{"compound": "scheelite-type lead(II) molybdate", "system": "at 9 GPa", "method": "GGA-PBEsol", "softest optical mode frequency at q = 0 (negative if unstable) [cm^-1]": 58.42, "orientation-averaged phonon thermal conductivity at 300 K [W m-1 K-1]": 2.430, "phonon thermal conductivity κph in the plane normal to c at 300 K [W m-1 K-1]": 2.543, "lattice thermal conductivity in the c direction at 300 K [W m-1 K-1]": 2.204, "directionally averaged lattice thermal conductivity at 300 K without isotope scattering [W m-1 K-1]": 2.436, "measured": "PbMoO4 (I41/a) at ambient pressure: thermal conductivity 1.5 W/(m K) (same along a and c), thermal conductivity 1.5 W/(m K) (along c)"}
{"compound": "Cu2STe", "space_group": "R3m, #160", "method": "HSE", "remark": "doubtful: it relaxed to a cell whose proportions differ from the given one's by over 8%", "ΔEf [eV/atom]": -0.07}
{"compound": "In3Al2P2Bi3", "space_group": "R3m", "method": "HISS", "mean atomic volume [A^3/atom]": 29.9}
{"compound": "Zn2SnSiAs4", "space_group": "I-42m, #121", "method": "HSE", "a-axis length [Å]": 5.710, "lattice parameter c [Å]": 11.50, "crystallographic density Dx [g/cm³]": 5.114, "mean nearest-neighbor separation [Å]": 2.429, "shortest Zn–neighbor distance in the first coordination shell [Å]": 2.457, "distance from Zn to its farthest first-shell neighbor [Å]": 2.457}